{"compound": "amorphous InGaZnO4 with an areal OH density of 6.9 groups/nm²", "system": "reaction O-AlCl2* + H2O → O-AlCl(OH)* + HCl (co-reactant's ligand exchange; following O-H* + AlCl3 → O-AlCl2* + HCl; the grafted Al is bonded to one O and one OH of the surface), in-plane supercell area 1.16 nm²", "method": "rev-vdW-DF2//r2SCAN+rVV10", "remark": "not checked against measurements; one patch of a glass that a learned potential made", "binding energy before reaction (negative if bound) [eV]": -0.81, "E(separated products) − E(separated reactants) [eV]": 0.36, "reaction energy at the most stable site found, from separated reactants to separated products [eV]": 0.25, "energy change from separated reactants to products still adsorbed on the surface [eV]": -0.10, "E_des of the gaseous product [eV]": 0.46}
{"compound": "Y–Ga co-doped polar o-phase ZrO2 (Pca2_1) with Y on 6.25% and Ga on 6.25% of cation sites, compensated by vacancies on 3.12% of O sites", "system": "zero external stress, random alloy modelled by one Zr28Y2Ga2O62 SQS", "method": "r2SCAN", "remark": "not checked against measurements; the polar phase is strongly distorted", "one third of the trace of the optical dielectric tensor": 4.87}
{"compound": "first intermediate on the reaction path for Si–Ge cleavage by HF2⁻(aq) in SiGe modeled as the SiH(GeH3)F-GeH3 cluster", "system": "3 further explicit waters, etchant at 1 mol/L, associative path; at this point: adduct", "method": "ωB97M-V/SMD//B3LYP-D4", "WBI of the Si–Ge bond to the leaving group": 0.94, "central Si atomic charge (IAO) [e]": 0.88, "IAO partial charge of the leaving germanium atom [e]": 0.16}
{"compound": "the reaction Ru(C2H5)F4* + H* → RuF4* + C2H6* on Ru(0001)", "method": "optB88-vdW//rev-vdW-DF2", "remark": "the same calculation in rev-vdW-DF2 missed its lab check; only an estimate, as no saddle converged", "ETS − EIS, with the reactants adsorbed separately as the initial state [eV]": 0.92}